DFT results

Crystal & Space group & Case & Method & Result \\
\hline
m-hafnium oxide & - & Ba-N pair (Ba$_{\mathrm{Hf}}$–N$_{\mathrm{O}}$), charge state -1, 3-fold coordinated O site, C1 symmetry & r2SCAN meta-GGA & nitrogen–oxygen bond distance in the defect center 1.504 Å; net integrated spin magnetization 0 μB \\
monoclinic ordered Hf$_{0.5}$Zr$_{0.5}$O$_{2}$ & Pc & N-Sr pair (N$_{\mathrm{O}}$–Sr$_{\mathrm{Hf}}$), polar orthorhombic phase, alternating Hf and Zr (001) planes, 0 charge state, 3-fold coordinated O site, C1 symmetry & r2SCAN meta-GGA & nitrogen–oxygen bond distance in the defect center 1.392 Å; net integrated spin magnetization 1 μB \\
quartz (silica) & P3$_{2}$21 & N at an interstitial site, charge state +1, C1 symmetry & HSE06 at r2SCAN's lattice & nitrogen–oxygen bond distance in the defect center 1.193 Å \\